Au₁₃Cu₂ in P-1; MACE-MPA-0 (machine-learned potential) (remark: without LO-TO splitting); highest optical phonon frequency at Γ: 136 cm⁻¹
Ca3Sn in P63/m; PET-OMat-S (machine-learned potential); ΔE_f: -0.5 eV per atom
FePd2Ni5 in Pbam, neutral Fe vacancy, 32-atom cell, from the pure elements; GGA-PBEsol; defect formation energy: 1.8 eV
Hf₂ReS₃Se₂Te in Cm; r²SCAN+rVV10; ΔE_f: -1.1 eV per atom
Au₄Br₅Cs₄I₇ in Cmm2; WC; effective mass of electrons: 0.11 m_e
Au₂LaNi(010) slab in Cmcm, 14.6 Å slab; HISS (remark: doubtful: it includes the strain energy of another functional's geometry); E_surf: 1.1 J m-2
UNi2As2 in Cmme; GGA-PBEsol; cell parameter a: 5.845 Å; unit-cell edge length b: 5.847 Å; cell length c: 9.025 Å
Cd2MnSbO6 in C2/m, Zn substituting for Cd, 1 in 8; r²SCAN+rVV10 (remark: not the ground state); ΔE_sub: -0.1 eV
HfZrCS in R3m, (11-20) surface, 5.0 Å film; r²SCAN; vacuum work function: 3.5 eV
La₂PdRh₂, (100) film, thickness ≈ 9 Å, indices referred to the ordered cell, Lu substituted for the outermost La; GGA-PBEsol; electronic density of states near the Fermi level (within about 0.2 eV): 0.777 states/eV per atom
AgAu₃O₆ in P1; r²SCAN; computed E_g: 0.8 eV
F₃HLi₄ in Pm-3m, neutral H vacancy defect (Vac_H), supercell size: 32 atoms; HSE; computed largest energy gap near the Fermi level: 3.882 eV; computed HOMO-LUMO energy gap ΔE_HL: 2.397 eV; M_tot per cell: 1 Bohr magnetons; highest spin magnetic moment among all atomic sites: 0.016 Bohr magnetons
GeSbTe₃, sheet; LDA; vacuum work function: 5.1 eV
Pb4S3Te in Amm2, neutral Pb vacancy (site 1 of 3), 32-atom cell; HSE; computed largest energy gap near the Fermi level: 1.026 eV; computed HOMO-LUMO energy gap ΔE_HL: 0.000 eV
Ni3Cu4 in C2/m; GGA-PBEsol; separation of the closest pair of atoms: 2.452 Å
Ni₂Ti₃(110) slab in P4/mmm, 8.4 Å slab; r²SCAN; vacuum work function: 3.9 eV